First-principles data

We ran PBEsol on a (0001) film of Y3Co2 (about 12 Å thick) and found that its density of states within about 0.2 eV of the Fermi energy is 0.733 states/eV per atom.
We ran PBEsol on a (010) film of La3Pd3Ge (about 9 Å thick (on the ordered crystal's own axes), with Y for the outermost La) and found that its density of states within about 0.2 eV of the Fermi energy is 0.725 states/eV per atom.